DFT results

According to r2SCAN+rVV10, the reaction O-H* + Si2Cl6 → O-Si(SiCl3)Cl2* + HCl (first ligand exchange; SiCl3 = trichlorosilyl) on chlorinated α-Al2O3(0001), with 5.1 terminal Cl and 5.1 bridging OH per nm² (1.37 nm² cell) has a final length of the Si-O bond formed in the reaction of 1.63 Å.
At the r2SCAN+rVV10 level, the reaction O-H* + SiH2(NHtBu)2 → O-SiH2(NHtBu)* + tBuNH2 (first ligand exchange) on hydroxylated monoclinic HfO2 (-111) with terminal and bridging OH densities of 2.3 and 2.3 nm⁻² respectively (calculated in a cell of 1.31 square nanometers) shows a final length of the Si-O bond formed in the reaction of 1.64 Å.
At the r2SCAN+rVV10 level, the reaction O-H* + SiCl4 + MeNH2 → O-SiCl3* + MeNH2·HCl (first ligand exchange) on α-cristobalite SiO2(101) surface with 4.9 single silanol groups/nm² (calculated in a cell of 1.63 square nanometers) shows a final length of the Si-O bond formed in the reaction of 1.60 Å.
At the r2SCAN+rVV10 level, the etch step (*N)(*O)2SiF + H2O(g) → (*O)2SiF(OH) + *NH (H2O breaking the Si-N back bond) on Si2N2O (amorphous, surface groups per nm²: 1.7 NH2, 3.4 OH, 3.4 NH) (initial d(Si–F) = 1.59 Å, d(Si–O) = 1.62 and 1.62 Å, d(Si–N) = 1.70 Å at the reacting Si, cleaved bond 1.70 Å, cell area 1.18 nm²) (remark: its edge-sharing tetrahedra may be unusually reactive; one patch of a glass that a learned potential made; one site of one small amorphous model; the path runs on past a lower adduct; the surface is metastable, as it has a lower form) shows a final-state length of the newly formed Si–O bond of 1.63 Å and a final-state length of the newly formed N–H bond of 1.01 Å.